Simulation summary

- MgW2Si2 (P4/mbm): DFT-r2SCAN volume 14.5 Å³ per atom
- ordered Si0.5Ge0.5 (P-6m2, no. 187), shear strain of +1.2% between the [0001] and [11-20] directions: PET-OMat-S (machine-learned potential) lowest optical phonon at the zone centre (negative if imaginary) 66.32 cm⁻¹